Crystal & Symmetry & Functional & Result \\
\hline
RbLaNb2O7 & P4/mmm & r2SCAN meta-GGA & volume 15.3 Å³/atom \\
LiPrPtSn & Pnnm & r2SCAN meta-GGA & volume 22.4 Å³/atom \\
RbCu₄S₃ & P4/mmm & r2SCAN meta-GGA & net magnetic moment 0.00 μB/atom \\
Cd₂Ti₄N₃ & P-3m1 & r2SCAN meta-GGA & formation energy -1.36 eV/atom \\
MnMo2O7 & R-3 & r2SCAN+U & net magnetic moment 0.00 μB/atom \\
B₃P₃N₈ & Pm & HSE06 hybrid DFT & calculated least direct gap 3.89 eV \\
YCl₃ & C2/m & G₀W₀@r2SCAN & calculated excess of the least direct gap over the band gap by G0W0, before the exciton 0.09 eV \\
La₉Mn₂I₈ & P-3m1 & DFT (PBE) & formation energy -0.89 eV/atom \\
K₂OsTaO₆ & Fm-3m & r2SCAN meta-GGA & volume 12.3 Å³/atom \\
LaFe₂P₂ & I4/mmm & r2SCAN meta-GGA & density 6.14 g/cm³; energy above competing phases 7 meV/atom; cohesive energy 4.92 eV/atom; states at Fermi level 0.43 per eV per atom \\
Cs₂CoO₃ & C2/m & r2SCAN meta-GGA & formation energy -1.44 eV/atom \\
In2HfCl6 & P21/c & r2SCAN+rVV10 & net magnetic moment 0.00 μB/atom \\